DFT results

## wurtzite AlN in P63mc, As on Al's site, charge +2
r2SCAN results
remark: such values missed their lab check, which had only other elements
initial-state Al 2p core-level binding-energy shift relative to the perfect crystal, averaged over 10 atoms 3.1 Å from the defect center: 1.12 eV
initial-state Al 2p core-level binding-energy shift relative to the perfect crystal, averaged over 2 atoms 3.2 Å from the defect center: 1.15 eV

## alpha-Al2O3 in R-3c, Hg on Al's site, charge -1
r2SCAN results
remark: such values missed their lab check, which had only other elements
initial-state Al 2p core-level binding-energy shift relative to the perfect crystal, averaged over 3 atoms 2.9 Å from the defect center: -0.43 eV
Al 2p initial-state CLS (binding-energy scale, perfect-crystal reference) of one atom at a distance of 3.0 Å from the defect centre: -0.71 eV
initial-state Al 2p core-level binding-energy shift relative to the perfect crystal, averaged over 2 atoms 3.1 Å from the defect center: -0.38 eV